Crystal	Case	Theory	Remark	Result
amorphous indium-zinc oxide (1:2 In:Zn)	O atom (bonded to 3 In and 1 Zn; to 2 In and 2 Zn without the defect; 3.67 Å from the defect) at interstitial H (charge -1; as a hydroxyl; nearest metals Zn at 2.4 Å, Zn at 2.5 Å, Zn at 2.5 Å, Zn at 2.5 Å and In at 3.1 Å)	LAK on r2SCAN geometries	such values missed their lab check; a learned potential made the glass; it may ionize in a larger cell; metals trap two of the electrons, and in HSE06 such forms are almost never as stable as charge +1; includes a lasting rearrangement of the glass	oxygen-17 quadrupolar coupling C_Q -1.68 MHz
RuCp2/Pt(111) adsorption system with no coadsorbates	coverage 0.94 × 10¹⁴ cm⁻², molecular state	r2SCAN+rVV10	the program warned about an electronic state; partly dissociated, with a bond stretched by over 18%	net charge of the adsorbed species by Bader partitioning 0.51 e; change in surface work function due to the adsorbate -1.86 eV
splitting of the germanium–oxygen bond in GeH3-OH by the joint action of HF and the H3O⁺ cation in water	associative reaction path, 1 M etchant as a preformed complex, 3 added explicit waters	ωB97M-V/SMD//B3LYP-D4	this method missed its lab check	gas-phase electronic contribution to the activation free energy at 25 °C -81.4 kJ/mol; continuum solvation contribution to ΔG‡ at 25 °C 43.6 kJ/mol; ZPE contribution to ΔG‡ at 25 °C 7.2 kJ/mol; thermal correction to ΔH‡ at 25 °C (ZPE not included) 4.3 kJ/mol; −TΔS‡ at 25 °C 37.4 kJ/mol
monoclinic Ga2O3	Ti-vacancy pair (Ti_Ga–V_O), Ga site with 6 O neighbours at a mean 2.00 Å and O site with 3 Ga neighbours at a mean 1.87 Å, magnetic moment 1 μ_B at q = +2 and 0 μ_B at q = +1, metastable configuration at q = +2	DD-r2SCAN	one charge is never the lowest (negative U); the pair isn't bound at some charges; the host also self-traps holes; such barriers missed their lab check, and real ones can be far lower	hole capture barrier E_b (classical, CCD, initial charge state q = +1) 0.28 eV; Marcus-theory energy barrier to hole capture, initial charge +1 0.18 eV